Simulation summary

PBE0-D3(BJ)//ωB97X-D3(BJ) gives the gas-phase ion-pair formation e⁻ + InF3(thf) → InF2(thf)⁺ + F⁻ + e⁻ (thf: tetrahydrofuran) (remark: not checked against measurements) a 0 K thermochemical limit for the reaction of 8.60 eV.